compound & space group & theory & result \\
\hline
KTlGa2O4 & R-3 & r2SCAN & net magnetization 0.00 μ_B/atom \\
black orthorhombic CsPbI3 & - & r2SCAN+rVV10 & density 5.12 g/cc; decomposition energy (negative if stable) 26 meV atom⁻¹; crystal binding energy relative to isolated atoms 2.82 eV atom⁻¹ \\